{"compound": "baddeleyite-type hafnium oxide", "system": "vanadium incorporated on the Hf sublattice, charge +2, spin 1/2, about C1 symmetry, nucleus: Hf with 7 O at 2.02 to 2.21 Å, 2.19 Å from the atom with the most spin", "method": "DD-PBE0 on HSE06 geometries", "remark": "a lower, rearranged state exists", "integrated spin magnetization in the atom's Voronoi volume [electrons]": -0.011}